[PBEsol] delafossite LaCuO2 in R-3m, no. 166, (11-20) slab, slab thickness = 7.6 Å: electron affinity (EA) = 1.57 eV
[LDA] LiRh2As in Fm-3m, no. 225, (110) slab, slab thickness = 4.1 Å (remark: doubtful: it includes the strain energy of another functional's geometry): γ_surf = 1.45 J m-2
[AM05] Hf2Al in I4/mcm, no. 140: calculated VBM–CBM gap = 0.00 eV
[PBEsol] CsLaCdN2 in Cmc21, (100) surface, 7.4 Å film: electron affinity (EA) = 2.26 eV
[PBEsol] In3P2Sb in P3m1, no. 156, (11-20) slab, slab thickness = 8.6 Å: IP = 4.93 eV
[PBE+D3(BJ)] ordered In0.5Ga0.5Se in P-3m1, no. 164: mean atomic volume = 26.8 Å^3/atom
[PBEsol] orthorhombic Ti3Sn, (001) slab, slab thickness = 9.4 Å: γ_surf = 1.75 J m-2
[PBE+D3(BJ)] LiCuH2 in I-42d, (110) surface, 9.0 Å film (remark: doubtful: it includes the strain energy of another functional's geometry): γ_surf = 0.96 J m-2
[PBE+U] cubic SrTiO3 in Pm-3m, no. 221, substitutional Fe on the Ti site, 1 in every 8 substituted: net spin magnetisation per cell = 4 μB, largest local spin magnetic moment μ_spin = 3.745 μB
[r2SCAN] TiTaAl4 in Amm2, no. 38, (010) slab, slab thickness = 5.8 Å (remark: doubtful: it includes the strain energy of another functional's geometry): γ_surf = 1.95 J m-2
[LDA] WMo3SeSTe6 in Pm, no. 6: calculated VBM–CBM gap = 0.60 eV
[GW (G0W0@PBEsol)] rhombohedral AlF3: calculated VBM–CBM gap = 12.24 eV [experiment: band gap 11.0 eV (approximate value)]